DFT results

[the study of adsorption in BEEF-vdW (on RPBE's structures)] CsRuIr2As3(001) surface in C2: spread of the adsorption energy of CO over BEEF-vdW's ensemble = 0.20 eV
[the study of adsorption in BEEF-vdW (on RPBE's structures)] Nb8O9N7 in P1, (-211) surface: spread of the adsorption energy of CO over BEEF-vdW's ensemble = 0.21 eV
[the study of adsorption in BEEF-vdW (on RPBE's structures)] rock-salt YBi in Fm-3m, (100) surface, slab: large: spread of the adsorption energy of CO over BEEF-vdW's ensemble = 0.16 eV
[the study of adsorption in BEEF-vdW (on RPBE's structures)] LiPdAl2(110) surface in Fm-3m: spread of the adsorption energy of CO over BEEF-vdW's ensemble = 0.29 eV
[the study of adsorption in BEEF-vdW (on RPBE's structures)] ZrTaBC(111) surface in Cmcm, slab: large: spread of the adsorption energy of CO over BEEF-vdW's ensemble = 0.32 eV
[the study of adsorption in BEEF-vdW (on RPBE's structures)] TiInB(0001) surface in P-6m2, slab: large: spread of the adsorption energy of CO over BEEF-vdW's ensemble = 0.05 eV
[the study of adsorption in BEEF-vdW (on RPBE's structures)] Zr3Sn2C2(0001) surface in R-3m, slab: large: spread of the adsorption energy of CO over BEEF-vdW's ensemble = 0.16 eV
[the study of adsorption in BEEF-vdW (on RPBE's structures)] Ni2ZnGe3(0001) surface in R-3m: spread of the adsorption energy of CO over BEEF-vdW's ensemble = 0.13 eV